When silver aluminum telluride (I-42d) is calculated with HSE06, the ΔHf is -0.50 eV/atom.
We ran r2SCAN+D3(BJ) on W₃S₂Se₄ (P3m1) and found that its ΔHf is -0.71 eV/atom.
We ran MACE-MPA-0 (machine-learned potential) on Ni₃PdSc₄ (R-3m) and found that its ΔHf is -0.59 eV/atom.
When Al₂Y₂Sc₃N₇ (R3m) is calculated with r²SCAN, the ΔHf is -1.76 eV/atom.
When silica (I4₁/amd) is calculated with MACE-MPA-0 (machine-learned potential), the ΔHf is -2.72 eV/atom. Experiment gives SiO2 (alpha quartz, P3121) a formation enthalpy of -910.94 kJ/mol.
When gamma-nickel orthosilicate is calculated with r²SCAN, the ΔHf is -1.99 eV/atom. In the lab, Ni2SiO4 (Fd-3m) shows a formation enthalpy of -328 kcal/mol (spinel, 298 K).
When SnSb₃ (R-3m) is calculated with MS2, the ΔHf is -0.02 eV/atom.
We ran HSE06 on Cs₄F₃Br (Pmmm) and found that its ΔHf is -2.46 eV/atom.
We ran MACE-MPA-0 (machine-learned potential) on Sn₃Pd₂Co₆Sb (Pmm2) and found that its ΔHf is 0.00 eV/atom.
When C₂₀H₈Se₂ (P2₁/c) is calculated with r2SCAN+D3(BJ), the ΔHf is 0.03 eV/atom.
We ran GGA-PBEsol on strontium orthosilicate (I4/mmm) and found that its ΔHf is -2.97 eV/atom. Experiment gives Sr2SiO4 (phase not stated) a formation enthalpy of -2304.5 kJ/mol (298 K).
We ran HSE06 on HfKRbCl₆ (I-4) and found that its ΔHf is -2.13 eV/atom.
We ran HSE06 on SnCaS₂ (P4/nmm) (Pmn2₁ symmetry before optimization) and found that its ΔHf is -1.30 eV/atom.
We ran BEEF-vdW on ordered Hf₀.₅Zr₀.₅SnS₂Se₂ (C2/m) (remark: doubtful: it includes the strain energy of another functional's geometry) and found that its ΔHf is -0.87 eV/atom.
When Rb2HgSe2 (C2/m) is calculated with HSE06, the ΔHf is -0.94 eV/atom.
When CuBaPTe₄ (I-4) is calculated with r²SCAN, the ΔHf is -0.52 eV/atom.